Simulation summary

formula  space group  theory  remark  result
Ge3Sb2O9  P6_3/m  r2SCAN  -  m_h* along the heaviest direction 2.46 m_0; energy separation to the next band at the valence band maximum 0.55 eV; closest approach in energy of the top valence band to the next lower band around the VBM 0.34 eV; absolute VBM offset between spin channels 0.00 eV
Al3AgAsPS2  Pmc2_1  r2SCAN  or more  m_h* along the heaviest direction 50 m_0
AgCuMgSiTe4  Pc  r2SCAN+rVV10  -  m_h* along the heaviest direction 1.37 m_0; energy separation to the next band at the valence band maximum 0.05 eV; closest approach in energy of the top valence band to the next lower band around the VBM 0.01 eV; absolute VBM offset between spin channels 0.00 eV
SrNa2TeI2  Ibam  r2SCAN+rVV10  or more  m_h* along the heaviest direction 50 m_0
KY2AgO4  P-3m1  r2SCAN  or more  m_h* along the heaviest direction 50 m_0
V4AlMg2LiO8  C222  r2SCAN+U  or more  m_h* along the heaviest direction 50 m_0